| compound | symmetry | theory | result |
|---|---|---|---|
| YNi2Sn | #51 | r2SCAN meta-GGA | N(E_F) 0.59 per eV per atom |
| Mg5Ga4Ge | #123 | r2SCAN meta-GGA | volume per atom 18.5 Å3/atom |
| Na2BeGeTe4 | #82 | r2SCAN+rVV10 | electron effective mass in the ab plane 1.2 mₑ; effective electron mass in the c direction 0.65 mₑ |
| PbZnMnF6 | #163 | r2SCAN+U | occupation n_6s per Pb atom 1.9; band center ε_6s − E_VBM of occupied Pb states -5.77 eV; occupation n_6p per Pb atom 0.6; band center ε_6p − E_VBM of occupied Pb states -4.86 eV; occupation n_3d per Zn atom 10; band center ε_3d − E_VBM of occupied Zn states -4.66 eV |
| Rh6CuZn5 | #71 | r2SCAN meta-GGA | CIELAB lightness L* 76; CIE a* 0.00; CIELAB b* -4; C* value in CIELAB color space 4 |
| Mn2Ru | P63/mmc | r2SCAN meta-GGA | volume dependence of the magnetic moment, ∂ln m/∂ln V 1.80; hydrostatic bulk modulus 135 GPa |
| LuCu6O8Br | #225 | r2SCAN meta-GGA | ε_2^inter(0.5 eV) 14; ε_2^inter(0.75 eV) 11; ε_2^inter(1 eV) 6.3; ε_2^inter(1.25 eV) 3.9; ε_2^inter(1.5 eV) 5.4; ε_2^inter(2 eV) 6.4 |
| ScPtAl4Ge2 | R-3m | r2SCAN meta-GGA | C11 185 GPa; C12 72.6 GPa; C13 47.8 GPa; C33 170 GPa; C44 55.4 GPa; C14 9.2 GPa |
| Zr6SnBi | Pm-3 | r2SCAN meta-GGA | position of the reflectivity dip 480 nm; minimum reflectance of the dip 43 % |
| B4O5F2 | #12 | r2SCAN+rVV10 shifted to the HSE06 gap | direct absorption onset at α = 1 μm⁻¹ 7.32 eV; theoretical excess of the optical onset over the energy gap 0.13 eV; direct absorption onset at α = 10 μm⁻¹ 8.43 eV; direct absorption coefficient at 589 nm 0.00 per μm; ideal solar cell efficiency η (thickness L = 0.5 μm, direct absorption) 0.0 % |
| RbGaSnTe3 | #63 | r2SCAN+rVV10 | reflectance (λ = 450 nm) 36 %; reflectance (λ = 550 nm) 34 %; reflectance (λ = 633 nm) 35 %; reflectance (λ = 650 nm) 34 % |
| Li8IrO6 | #148 | r2SCAN meta-GGA | average spin moment per Ir atom including induced moments 1 Bohr magnetons |